Calculated properties

DFT-PBEsol predicts that a W atom occupying a Mo lattice site (W_Mo) in Ru5Mo (P-6m2, #187) (W doping level: 16.7%) has a density of states within about 0.4 eV of the Fermi level of 0.900 states/eV per atom.
DFT-r2SCAN gives a neutral La antisite on the Al site (La_Al) (site 2 of 5) in Al7AgLa2 (P-4m2, #115) (40-atom supercell) a density of states within about 0.4 eV of the Fermi level of 0.380 states/eV per atom.
r2SCAN+SOC predicts that a neutral C vacancy defect (Va_C) (next to 6 Hf) in VNb2Hf2C5 (R-3m, #166) (40-atom supercell) has a density of states within about 0.4 eV of the Fermi level of 0.364 states/eV per atom.
optPBE-vdW gives CFTS (P-42m, #111) a density of states within about 0.4 eV of the Fermi level of 0.385 states/eV per atom and a largest spin moment on one atom of 3.036 μB.
vdW-DF gives Co4AlB (I422) a density of states within about 0.4 eV of the Fermi level of 1.163 states/eV per atom, a spin polarisation near the Fermi level of -54.04 % and a largest spin moment on one atom of 1.037 μB.
DFT-PBEsol predicts that an O atom occupying a N lattice site (O_N) (next to 6 Ta) in NbTa2N3 (Amm2, #38) (O doping level: 6.67%) has a density of states within about 0.4 eV of the Fermi level of 0.098 states/eV per atom.
DFT-HSE06 predicts that TiScSr2O6 (Fm-3m, #225) has a density of states within about 0.4 eV of the Fermi level of 0.392 states/eV per atom, a shear modulus (Hill average) of 89.39 GPa, a Young's modulus (Hill average) of 226.1 GPa, an elastic constant C11 of 308.5 GPa, an elastic constant C12 of 85.66 GPa and an elastic constant C44 of 77.12 GPa.
DFT-HSE06 gives Pt substituting for Ag in AgCu6 (I4/mmm) (1 in 5) a density of states within about 0.4 eV of the Fermi level of 0.220 states/eV per atom.
DFT-r2SCAN predicts that a Ge atom occupying a Sb lattice site (Ge_Sb) in Y2SbTe (P4/mmm, #123) (sublattice concentration 1/8) has a density of states within about 0.4 eV of the Fermi level of 0.334 states/eV per atom.
SOGGA gives Co9PdB4P2 (P1) (close pair) a density of states within about 0.4 eV of the Fermi level of 0.981 states/eV per atom, a spin polarisation near the Fermi level of -18.17 %, a net spin moment of the cell of 5.663 μB and a largest spin moment on one atom of 0.644 μB.
MGGAC gives a Se atom occupying an As lattice site (Se_As) (site 2 of 3) in In6As5Sb (P-1, #2) (sublattice concentration 1/10) a density of states within about 0.4 eV of the Fermi level of 0.357 states/eV per atom.
r2SCAN+SOC gives a Zn atom occupying an Al lattice site (Zn_Al) in AlPdPt2 (P4/mbm, #127) (sublattice concentration 1/8) a density of states within about 0.4 eV of the Fermi level of 0.519 states/eV per atom.
DFT-PBEsol predicts that Ni6CoFe (Fm-3m, #225) has a density of states within about 0.4 eV of the Fermi level of 1.149 states/eV per atom, a spin polarisation near the Fermi level of -69.36 %, a shear modulus (Hill average) of 113.5 GPa, a Young's modulus (Hill average) of 292.7 GPa, an elastic constant C11 of 324.9 GPa and an elastic constant C12 of 185.1 GPa.
DFT-PBEsol predicts that GaCuNiLa (R3m, #160) has a density of states within about 0.4 eV of the Fermi level of 0.706 states/eV per atom.
rev-vdW-DF2 gives AuRh2Ti3 (P4/mmm, #123) a density of states within about 0.4 eV of the Fermi level of 1.142 states/eV per atom, a spin polarisation near the Fermi level of 2.02 % and a largest spin moment on one atom of 0.408 μB.
r2SCAN+SOC predicts that TiPt9Pd2 (P4/mmm) has a density of states within about 0.4 eV of the Fermi level of 1.035 states/eV per atom.